DFT results

When a neutral Pb vacancy (V_Pb) (site 6 of 6) in Pb6S2Se3Te [No. 156] (36-atom supercell) is calculated with DFT-r2SCAN, the average outward movement of the atoms coordinating the defect site is 0.153 angstrom and the maximum atomic displacement in the host lattice is 0.208 angstrom. We ran DFT-r2SCAN on a neutral Lu vacancy (V_Lu) in CaLu2O4 [No. 227] (28-atom supercell) and found that its average outward movement of the atoms coordinating the defect site is 0.324 angstrom and its maximum atomic displacement in the host lattice is 0.338 angstrom. When a Cd-on-Ag substitution (Cd_Ag) (site 1 of 3) in Ag9Mg2Sr [No. 12] (on 1 of 27 sublattice sites) is calculated with DFT-r2SCAN, the N(E) within ~0.4 eV of E_F is 0.329 states/eV per atom. When a 2D sheet of 1T-chromium ditelluride (1L) is calculated with DFT-HSE06, the maximum spin magnetic moment on a single atom is 3.200 Bohr magnetons.